DFT results

Q: What does HISS give for C interstitial near the nitrided SiO2/4H-SiC interface on the polar faces (0.6 Å into the amorphous SiO2 from interface 2, the C face, (000-1), of 4H-SiC against nitrided SiO2, bonded to 1 C + 1 O at charge +2, bonded to 1 C + 1 O + 1 Si at charge -2) (remark: one site in one model; a metastable level in HSE06; includes a wider rearrangement of the stack; the same calculation in HSE06 missed its lab check)?
A: The (+2/+1) charge transition level above the VBM of 4H-SiC is 0.97 eV and the (+1/0) charge transition level above the VBM of 4H-SiC is 0.06 eV.

Q: What does HSE give for an O vacancy near the interface of amorphous La2O3 on amorphous SiO2 (6.1 Å into the amorphous La2O3 from interface 1, at a site bonded to 4 La) (remark: one site in one model)?
A: The net spin polarization N↑ − N↓ in charge state 0 is 0.00 Bohr magnetons, the R_min(La-La) across the vacancy (charge 0) is 4.17 angstrom and the largest local magnetic moment by Hirshfeld analysis, on La, charge state 0 is -0.10 Bohr magnetons.